DFT results

| formula | symmetry | functional | volume [Å³/atom] |
|---|---|---|---|
| CuPt-type In0.5Ga0.5As | - | PBE+D3(BJ) | 26 |
| HgBe3S2Te2 | R3m | GGA-PBE | 22 |